According to r2SCAN+rVV10, a gain peak (mostly the rock of CH3 bonded to N) in the infrared difference spectrum (after less before, reacting groups only, field normal to the surface, 20 cm-1 line width) of the step Hf-O-H* + Zr(NMe2)4 → Hf-O-Zr(NMe2)3* + HNMe2 (earlier: HfCl4 binds at O-H and loses Cl as HCl, then H2O replaces the grafted group's Cl with OH, releasing HCl (three times)) on α-cristobalite SiO2(101) with 4.9 single silanols per nm² (1.6 nm² cell) (remark: not checked against measurements; the product may have lower forms) has an increase in infrared intensity per cell (equivalent single line of the same height) of 29 km/mol.